With r²SCAN+rVV10, we obtain for the Mössbauer signal from 99Ru nuclei in triclinic RuVSe$_4$ (P1) a mean IS (vs. metallic Ru) of -0.41 mm/s.